When Hf2RuN3 [I4/mmm] is calculated with WC, the density of states N(E) averaged over approximately E<sub>F</sub> ± 0.2 eV is 0.362 states/eV per atom. When Ba2SnTiO6 [P4mm] (started as Pm) is calculated with rSCAN, the total-energy difference E − E_P4mm is 0.00 meV atom⁻¹.